r2SCAN+rVV10 predicts that Ag₄IBr₃ (I4̄2m) has a mean Bader basin volume (Ag) of 25.0 Å³, a mean Bader basin volume (I) of 43.1 Å³ and a mean Bader basin volume (Br) of 34.5 Å³.
r2SCAN+rVV10 predicts that C12H10Cl2HgN2 (P-1) has a mean Bader basin volume (N) of 13.0 Å³, a mean Bader basin volume (H) of 6.1 Å³, a mean Bader basin volume (Hg) of 21.8 Å³, a mean Bader basin volume (C) of 10.3 Å³ and a mean Bader basin volume (Cl) of 32.3 Å³.
r²SCAN gives intermetallic ZrTaIr₆ (P4/mmm) a mean Bader basin volume (Zr) of 10.8 Å³, a mean Bader basin volume (Ta) of 11.1 Å³ and a mean Bader basin volume (Ir) of 16.5 Å³.
r²SCAN gives intermetallic Sc₂Cu₂Zn₃ (C2/m) a mean Bader basin volume (Sc) of 11.8 Å³, a mean Bader basin volume (Cu) of 17.9 Å³ and a mean Bader basin volume (Zn) of 16.9 Å³.
r²SCAN gives the sodium strontium palladium oxide Na₃Sr₂PdO₆ (C2/m) a mean Bader basin volume (Na) of 8.7 Å³, a mean Bader basin volume (Sr) of 16.5 Å³, a mean Bader basin volume (Pd) of 11.2 Å³ and a mean Bader basin volume (O) of 16.2 Å³.
r²SCAN gives intermetallic Sr₂Ag₃In₄Al (P4̄m2) a mean Bader basin volume (Sr) of 21.0 Å³, a mean Bader basin volume (Ag) of 26.5 Å³, a mean Bader basin volume (In) of 27.8 Å³ and a mean Bader basin volume (Al) of 19.4 Å³.
r²SCAN predicts that thallous arsenate (Tl₃AsO₄) (P6₃) has a mean Bader basin volume (Tl) of 33.3 Å³, a mean Bader basin volume (As) of 7.7 Å³ and a mean Bader basin volume (O) of 15.4 Å³.
r²SCAN predicts that the lanthanum neptunium oxide La₃NpO₈ (Cmcm) has a mean Bader basin volume (La) of 18.6 Å³, a mean Bader basin volume (Np) of 13.0 Å³ and a mean Bader basin volume (O) of 13.9 Å³.
r2SCAN+rVV10 gives Na₃GdBr₃Cl₃ (R3) a mean Bader basin volume (Na) of 9.4 Å³, a mean Bader basin volume (Gd) of 16.7 Å³, a mean Bader basin volume (Br) of 40.9 Å³ and a mean Bader basin volume (Cl) of 35.8 Å³.
r²SCAN predicts that intermetallic HfRhPtIn (I4̄m2) has a mean Bader basin volume (Hf) of 12.7 Å³, a mean Bader basin volume (Rh) of 18.5 Å³, a mean Bader basin volume (Pt) of 21.3 Å³ and a mean Bader basin volume (In) of 15.5 Å³.
r2SCAN+U predicts that the calcium manganese plutonium oxide CaMn₂PuO₆ (Cm) has a mean Bader basin volume (Ca) of 11.5 Å³, a mean Bader basin volume (Mn) of 7.1 Å³, a mean Bader basin volume (Pu) of 16.5 Å³ and a mean Bader basin volume (O) of 11.7 Å³.
r²SCAN predicts that PdTeSe2 (P2/c) has a mean Bader basin volume (Pd) of 16.1 Å³, a mean Bader basin volume (Te) of 33.7 Å³ and a mean Bader basin volume (Se) of 23.8 Å³.
r²SCAN predicts that intermetallic BaLa₂Ru (R3̄m) has a mean Bader basin volume (Ba) of 54.4 Å³, a mean Bader basin volume (La) of 35.3 Å³ and a mean Bader basin volume (Ru) of 34.0 Å³.
r²SCAN predicts that the ruthenium aluminum arsenide Ru₂AlAs (P4/mmm) has a mean Bader basin volume (Ru) of 17.5 Å³, a mean Bader basin volume (Al) of 5.1 Å³ and a mean Bader basin volume (As) of 13.7 Å³.
r²SCAN predicts that intermetallic Sr₂PtAuIn₄ (Amm2) has a mean Bader basin volume (Sr) of 19.8 Å³, a mean Bader basin volume (Pt) of 28.4 Å³, a mean Bader basin volume (Au) of 28.6 Å³ and a mean Bader basin volume (In) of 26.2 Å³.
r2SCAN+rVV10 predicts that the sodium lead niobium selenide Na₃Pb₂NbSe₆ (C2/m) has a mean Bader basin volume (Na) of 9.7 Å³, a mean Bader basin volume (Pb) of 24.4 Å³, a mean Bader basin volume (Nb) of 13.8 Å³ and a mean Bader basin volume (Se) of 35.1 Å³.